Computed values

C on N's site in wurtzite AlN (space group P63mc) (net spin 2 μB at charge +1 and 1 μB at charge 0) was studied in HISS (remark: such values missed their lab check), where its emission linewidth at 0 K for electron capture by the +1 charge state equals 0.61 eV. Within HSE06, interstitial Ir in monoclinic HfO2 (space group P21/c) (net spin 2 μB at charge +5 and 1 μB at charge +4) (remark: an unsure charge correction; such values missed their lab check) is found to have an emission linewidth at 0 K for electron capture by the +5 charge state of 0.49 eV.